Computed values

- Ga4AlAs5 (Imm2), (100) surface, 8.1 Å film: DFT (PBEsol) E_vac − E_VBM 5.1 eV
- Sr₂AsI (R3̄m), (112̄0)-oriented surface, 18.2 Å thick film: DFT (PBEsol) E_vac − E_VBM 3.5 eV
- Ruddlesden-Popper Rb₃Cd₂Cl₇, (100)-oriented surface, 7.8 Å thick film: r²SCAN+D4 E_vac − E_VBM 6.3 eV
- tin monosulfide (Cmc2₁), 2D sheet, 1L nanosheet: DFT (LDA) E_vac − E_VBM 4.9 eV; vs measured: SnS (Pnma): ionisation energy = 4.71 eV (single crystal, 300 K, XPS)
- VOF3, neutral O vacancy in a sheet, 40-atom cell: DFT (PBEsol) (remark: doubtful) E_vac − E_VBM 6.6 eV
- titanium dichloride (R3m), 2D sheet, 4 monolayers: r²SCAN+rVV10 (remark: doubtful) E_vac − E_VBM 4.4 eV
- InAl₄As₃Sb₂ (Imm2), (010)-oriented surface, 6.3 Å thick film: DFT (r2SCAN) E_vac − E_VBM 5.1 eV
- KTlAu₂Te₂ (P3̄m1), (112̄0)-oriented surface, 7.0 Å thick film: MS0 E_vac − E_VBM 4.6 eV
- 1T-hafnium diselenide (P3̄m1), 2D sheet, 2 monolayers: r²SCAN+D3(BJ) E_vac − E_VBM 5.9 eV
- SnGe₄Si (I4̄m2), (100)-oriented surface, 8.2 Å layer with hydrogen surface passivation: hybrid DFT (HSE06) E_vac − E_VBM 4.7 eV
- TiBi4 (C2/c), (001) surface, 6.8 Å film: DFT (PBEsol) E_vac − E_VBM 4.3 eV
- cubic CaZrF6 (Fm-3m), (001) surface, 8.5 Å film: N12 E_vac − E_VBM 9.8 eV